Simulation summary

* Ge1 Ru1 S1 (No. 31), (100) slab, slab thickness = 5.9 Å: PBE (remark: doubtful: the gap is so narrow that the bands may be crossed or inverted) computed minimum direct band gap 0.145 eV
* HfGeSi4N8 (I-4), neutral Si vacancy, 28-atom cell, from the pure elements: PBE (remark: doubtful: it includes the strain energy of another functional's geometry) formation energy E_f 9.5 eV